Calculations on triclinic Mg7Be15In2Te24 (space group P1) (carriers: both) with HSE06 yield an electron mass in HSE06 without spin-orbit coupling, in the lightest direction of 0.60 mₑ, an electron mass in HSE06 without spin-orbit coupling, in the heaviest direction of 2.74 mₑ, an assured density-of-states mass of the electrons in HSE06 without spin-orbit coupling of 0.73 mₑ, a complexity factor of the electrons in HSE06 without spin-orbit coupling of 1.4, an assured complexity factor of the electrons in HSE06 without spin-orbit coupling of 1.0 and a least vertical distance from the electrons' band to the next, near its edge, in HSE06 without spin-orbit coupling of 0.19 eV.